DFT results

* Zr$_2$PtSi$_2$Ge, film with its surfaces parallel to the (100) planes, around 8 Å in thickness, indices relative to the ordered structure's axes, outermost Ge exchanged for Ti: hybrid DFT (HSE06) (remark: doubtful: this k-mesh is coarse for a metal) vacuum work function 3.91 eV
* LaPd$_2$Al$_3$ in P6/mmm, Li$_{\mathrm{Pd}}$, 1 out of 12: MACE-MPA-0 (machine-learned potential) substitutional energy 1.39 eV
* Mo$_3$Pd$_{13}$ in Amm2: r2SCAN+rVV10+SOC DOS within ~0.4 eV of E$_F$ 0.852 states/eV per atom
* SrPd2Ga in P63/mmc, (10-10) surface, 7.5 Å film: DFT (r2SCAN) specific surface energy 1.18 J m⁻²
* CoPtNi2Al4 in P4mm, Ir substituting for Co, 1 in 4: MS-B86bl DOS within ~0.4 eV of E$_F$ 0.389 states/eV per atom, spin polarisation near the Fermi level 7.34 %, net magnetic moment of the simulation cell (spin only) 1.321 μB, highest spin magnetic moment among all atomic sites 0.598 μB
* Cs$_3$K$_2$AuAs$_2$, film with its surfaces parallel to the (11-20) planes, around 9 Å in thickness, indices relative to the ordered structure's axes, outermost Au exchanged for Cu: rev-vdW-DF2 CBM depth below vacuum 2.46 eV
* SnGe$_6$Si in Amm2: DFT (r2SCAN) length of lattice vector a 4.079 Å, lattice parameter b 8.145 Å, unit cell dimension c 11.54 Å
* Fe3Co2 in I4/mmm: MACE-MPA-0 (machine-learned potential) G$_H$ 106.0 GPa, Young's modulus E in the Hill approximation 272.8 GPa, stiffness matrix element C11 312.6 GPa, stiffness matrix element C12 161.4 GPa, stiffness matrix element C13 169.8 GPa, stiffness matrix element C33 290.1 GPa
* Hf$_2$ZrSnS$_8$ in C2/m, two-dimensional (2D) nanosheet, thickness of 2 layers: DFT (LDA) CBM depth below vacuum 5.81 eV
* HgZnS$_2$(010) slab in Pmc2$_1$, 20.7 Å thick film: vdW-DF-C09 CBM depth below vacuum 4.61 eV
* Al2 Bi1 Fe1 O6 in No. 146, neutral O-site vacancy (V_O) (3-fold site), periodic cell with 40 atoms: optB88-vdW (remark: not the ground state; doubtful: a label or description may not fit the structure that was computed) net magnetic moment of the simulation cell (spin only) 18 μB, highest spin magnetic moment among all atomic sites 3.909 μB
* KAsF4 in C2: hybrid DFT (HSE06) optical transition energy (median) 12.57 eV
* zinc-blende CdS in F-43m, Ir$_{\mathrm{Cd}}$, 1 out of 16: r2SCAN+rVV10 substitutional energy 3.49 eV
* La$_2$Ni$_3$Si$_2$ in C2/m: WC DOS within ~0.2 eV of E$_F$ 0.730 states/eV per atom
* Mg$_4$La$_2$PtAg(110) slab in Amm2, 9.7 Å thick film: vdW-DF2 (remark: doubtful: it includes the strain energy of another functional's geometry) specific surface energy 1.05 J m⁻²
* W2MoCo3 in Pmm2, (110) surface, 6.4 Å film: DFT (r2SCAN) DOS within ~0.2 eV of E$_F$ 1.176 states/eV per atom
* TiNiAl$_5$ in P4/mmm, Pt$_{\mathrm{Ni}}$, 1 out of 4: TM DOS within ~0.4 eV of E$_F$ 0.475 states/eV per atom
* HfTi$_2$Ga$_2$ in P4/mbm, Hg$_{\mathrm{Ga}}$, Hg doping level: 6.25%: hybrid DFT (HSE06) (remark: doubtful: the cells may differ in a second way, such as a distortion that only some of them made, so their differences needn't come from the stated change) DOS within ~0.4 eV of E$_F$ 0.675 states/eV per atom
* AcOH(110) slab in F-43m, 8.3 Å thick film: TM specific surface energy 0.82 J m⁻²
* CoNi3Cu2Al6 in Amm2, neutral Cu-on-Ni antisite (site 1 of 3), 24-atom cell: DFT (PBEsol) (remark: doubtful) net magnetic moment of the simulation cell (spin only) 0.228 μB, highest spin magnetic moment among all atomic sites 0.122 μB
* TiVMo$_2$N$_4$(11-20) slab in P3m1, 5.6 Å thick film: hybrid DFT (HSE06) DOS within ~0.2 eV of E$_F$ 0.313 states/eV per atom
* CaNi$_2$O$_5$(100) slab in Pmmn, 3.6 Å thick film: DFT (PBEsol) CBM depth below vacuum 5.00 eV
* Pd3Pb2Se2 in R-3m, Sb substituting for Pb (6-fold site), 1 in 8: hybrid DFT (HSE06) (remark: doubtful: it includes the strain energy of another functional's geometry) substitutional energy 0.51 eV
* NaLuSe$_2$(11-20) slab in R-3m, 8.0 Å thick film: DFT (r2SCAN) CBM depth below vacuum 2.59 eV